Simulation summary

Cs₂PdI₄ (No. 123) by r²SCAN+rVV10 => atomic volume 49 Å³ per atom